Calculated properties

Within DD-PBE0 on HSE06 geometries, a C interstitial defect (C<sub>i</sub>) in diamond cubic silicon (charge +1, spin 1/2, about C2v symmetry, nucleus: Si with 1 C at 1.77 Å and 2 Si at 2.29 Å, 1.77 Å from the atom with the most spin) (remark: the isotropic part lacks core polarization) is found to have an isotropic ²⁹Si hyperfine coupling a of 28.1 MHz and an axial ²⁹Si hyperfine coupling b (A∥ = a + 2b) of 0.09 MHz.